Calculated properties

r2SCAN+rVV10 gives cubic SrS(100) on a tetragonal Ba2SnO4(001) substrate a work of separation of 1.11 J/m², a shortest distance across of 2.65 Å and an interface dipole of 1.68 eV.